First-principles data

compound; case; theory; remark; quadrupole coupling C_Q of ¹⁷O [MHz]
a-InGaZnO₄ (low density, 5.53 g/cc); "O atom (bonded to 3 Ga; 3.52 Å from the defect) at interstitial H (charge -1; as a hydroxyl; nearest metals Ga at 2.4 Å, Ga at 2.5 Å, Zn at 2.5 Å, Zn at 2.7 Å and In at 2.9 Å)"; HSE06 on r2SCAN geometries; "such values missed their lab check; a learned potential made the glass; metals trap two of the electrons, and in HSE06 such forms are almost never as stable as charge +1; includes a lasting rearrangement of the glass"; 5.92